lithium hafnium chloride Li₂HfCl₆, Br atom occupying a Cl lattice site (BrCl) in a sheet, 1 in every 24 substituted by PET-OMat-S+D3(BJ) (machine-learned potential) → substitutional energy 0.58 eV
cubic palladium phosphide Pd₂P (space group Fm3̄m), (111) slab, 13.0 Å thick film by BEEF-vdW (remark: doubtful: it includes the strain energy of another functional's geometry) → specific surface energy 0.77 J/m2